Compound & Space group & Case & Method & Result \\
\hline
K2N3Br & P4/mbm & - & revTPSS & m$_e$* 0.73 m_e \\
Y2C3N6 & C2/m & -4.5% biaxial strain in the (001) plane, other dimensions held & r2SCAN meta-GGA & strain energy per atom 36.57 meV per atom; ⟨σ$_∥$⟩ (tension positive) -11.26 GPa \\